DFT-PBEsol predicts that tetragonal FeCu2Pt (space group P4/mmm) (remark: doubtful: the cell and its end members may not have kept one structure) has an energy relative to the composition-weighted average of Fe3Pt and Cu3Pt in their Pm-3m forms of 85.12 meV/atom.
EAM (force field) gives tetragonal FeCu5Pt2 (space group I4/mmm) (remark: not the ground state; doubtful: the cell and its end members may not have kept one structure) an energy relative to the composition-weighted average of Fe3Pt and Cu3Pt in their Pm-3m forms of 3.271 meV/atom.